First-principles data

crystal, symmetry, system, theory, remark, result, measured
Ba6PtAu2Zn, R3, "neutral Pt interstitial, 30-atom cell", r2SCAN, -, largest displacement of a host atom 0.225 Å, -
Zr4CN3, P-1, "P_C, 1-in-4 replacement", r2SCAN, -, ΔE_sub 1.36 eV, -
Ni6ZnGa8, R-3, "neutral Ga vacancy (6-fold site), 30-atom cell, from the pure elements", LDA, doubtful: it includes the strain energy of another functional's geometry, E_f 2.53 eV, -
2H-MoSe2, P63/mmc, "Y substituting for Mo, 1 in 8", rVV10, "doubtful: the moment doesn't fit the electron count, so bands are partly filled on this k-mesh", calculated E_gap (HOMO-LUMO) 0.000 eV, -
Al5P2AsSb2, Imm2, "(100) surface plane, 4.1 Å slab", r2SCAN, -, specific surface energy 0.61 J/m², -
Pt-Cu compound PtCu2, P-3m1, "(11-20) surface plane, 8.0 Å slab", MEAM (force field), -, specific surface energy 1.75 J/m², -
SrAg2Al5, Immm, "Cd substituting for Ag, 1 in 8", BEEF-vdW, -, density of states N(E) averaged over approximately EF ± 0.4 eV 0.308 states/eV per atom, -
strontium nickel silicide SrNiSi2, R-3m, "Sb_Si, 1-in-16 replacement", r2SCAN, -, density of states N(E) averaged over approximately EF ± 0.4 eV 0.309 states/eV per atom, -
indium gallium arsenide InGa3As4, Pm, "In_i (q = 0), supercell size: 32 atoms", rMS-RPBEl, doubtful: a label or description may not fit the structure that was computed, calculated largest gap near EF 0.316 eV; calculated E_gap (HOMO-LUMO) 0.000 eV, "In0.25Ga0.75As (alloy, F-43m): band gap = 1.18 eV (film, strained on GaAs, optical measurement)"
Pb5SnS5Se, Pm, "Se_S (q = 0) (site 5 of 5), supercell size: 24 atoms, reference: pure elements", r2SCAN, -, E_f 0.06 eV, -
TiSSe, -, "As_S in a sheet, 1-in-12 replacement", PBEsol, -, work function 5.59 eV, -
strontium iridium silicide SrIr2Si2, I4/mmm, "(100) surface plane, 16.4 Å slab", BLYP, -, density of states N(E) averaged over approximately EF ± 0.2 eV 0.450 states/eV per atom, -